DFT results

a-SiO2 slab with 4.1 surface OH per nm², bis(cyclopentadienyl)dimethylhafnium adsorbed on a full inhibitor layer of trimethoxy(propyl)silane (bound by Si(nPr)(OMe)3 + H* → SiC5H13O2* + CH4O; 2.8 per nm²), 1.45 nm² cell by ωB97M-V//r²SCAN+rVV10 (remark: not checked against measurements; one patch of a glass that a learned potential made; the slab has a lower form) → molecular adsorption energy (negative if bound) -0.70 eV